When Nb5V (C2/m) is calculated with PET-OMAD-S (machine-learned potential), the bulk modulus is 148 GPa.

We ran PET-MAD-S 1.6 (machine-learned potential) on TaRu3Al2 (P4/mmm) and found that its bulk modulus is 208 GPa.

We ran HSE06 on Y3ScC2 (R-3m) and found that its bulk modulus is 72 GPa.

We ran PBEsol on Hf2IrAl3 (R-3m) and found that its bulk modulus is 162 GPa.